| Compound | Symmetry | System | Functional | Remark | Principal ⁷³Ge hyperfine value (smallest in size) [MHz] | Principal ⁷³Ge hyperfine value (middle in size) [MHz] | Principal ⁷³Ge hyperfine value (largest in size) [MHz] |
|---|---|---|---|---|---|---|---|
| zinc-blende SiGe | F-43m | vacancy of Si, an ordered alloy, charge -2, spin 1, about C3v symmetry, nucleus: Ge with 3 Si at 2.41 to 2.44 Å, with the most spin, mean of 3 alike | DFT-HSE06 | the ground state is unsure; the isotropic part lacks core polarization | -105 | -105 | -124 |